Calculated properties

crystal, symmetry, theory, remark, highest-frequency Γ mode without LO–TO splitting [cm-1]
lithium indium selenide (LiInSe2), "P-4m2, No. 115", optB88-vdW, without LO-TO splitting, 362